Calculated properties

| Compound | Symmetry | Case | Method | Nearest-neighbour B–Te distance, charge state +1 [Å] | Displacement of B from the lattice site in charge state +1 [Å] | Nearest-neighbour B–Te distance, charge state -1 [Å] | Displacement of B from the lattice site in charge state -1 [Å] |
|---|---|---|---|---|---|---|---|
| Mg3CdTe4 | P-43m | B on Cd's site, an ordered alloy | hybrid DFT (HSE06) | 2.34 | 0.03 | 2.40 | 1.66 |